First-principles data

We ran r²SCAN+rVV10 on Ag12 Cd5 Gd1 In1 Se12 Sn5 Te12 (No. 5) and found that its bulk modulus is 43 GPa.